DFT results

GLLB-SC predicts that SrCa2PbTe4 [P2/m, monoclinic] (remark: doubtful) has an average electron effective mass of 0.29 m₀.